formula, space group, system, theory, remark, result
In3Pd2Sc3, "P-62m, No. 189", -, HSE06 hybrid DFT, -, DOS near EF (about ±0.4 eV) 0.467 states/eV per atom
NbVRa2O6, "Fm-3m, No. 225", "v_O× center, 30-atom cell, from the pure elements", r2SCAN meta-GGA, not the ground state, E_form 5.23 eV